Within DFT (PBEsol), Ir₂Pd₂SbAs (space group P4mm, #99) is found to have a formation energy of -0.21 eV/atom.
LaGaAsBi (space group C222₁, #20) was studied in DFT (r2SCAN), where its formation energy equals -0.83 eV/atom.
Within AM05, V3Zn (space group Pm-3m) is found to have a formation energy of 0.07 eV/atom.
CaAuBi (space group P6₃/mmc, #194) was studied in AM05, where its formation energy equals -0.61 eV/atom.
Within PBEsol+D3(BJ), Ba₂OHI (space group P1̄, #2) (ordered P1̄ structure with 43% unlike-atom pairs) (remark: doubtful: it includes the strain energy of another functional's geometry) is found to have a formation energy of -2.12 eV/atom.
Within RPA@PBEsol, FeIr2Ge (space group Fm-3m) (remark: doubtful: it includes the strain energy of another functional's geometry) is found to have a formation energy of -0.09 eV/atom.
PtZn3 (space group I4/mmm) was studied in DFT (PBEsol), where its formation energy equals -0.40 eV/atom.
Within SCAN, InAl₅As₄Sb₂ (space group P3m1, #156) (remark: doubtful: it includes the strain energy of another functional's geometry) is found to have a formation energy of -0.38 eV/atom.
Ti₃NbMn₄ (space group C2/m, #12) was studied in DFT (r2SCAN), where its formation energy equals -0.06 eV/atom.
FrKNaAuTe2 (space group P3m1) was studied in DFT (PBEsol), where its formation energy equals -0.71 eV/atom.
Hg2InAlCl4 (space group Cm) was studied in DFT-LDA (remark: doubtful: it includes the strain energy of another functional's geometry), where its formation energy equals -1.02 eV/atom.
Within DFT-LDA, Zr2SC MAX phase (space group P63/mmc) (remark: doubtful: it includes the strain energy of another functional's geometry) is found to have a formation energy of -1.61 eV/atom.
Within DFT (r2SCAN), MgPd₅In₂ (space group I4/mmm, #139) is found to have a formation energy of -0.56 eV/atom.
Within DFT (r2SCAN), PdSnSe4 (space group C2/m) (started as C2/m) (remark: doubtful: it includes the strain energy of another functional's geometry) is found to have a formation energy of -0.37 eV/atom.
Within MACE-MPA-0 (machine-learned potential), W₂CrMn (space group Fm3̄m, #225) is found to have a formation energy of 0.07 eV/atom.
InGaAl₅Sb₇ (space group R3m, #160) was studied in hybrid DFT (HSE06), where its formation energy equals -0.27 eV/atom.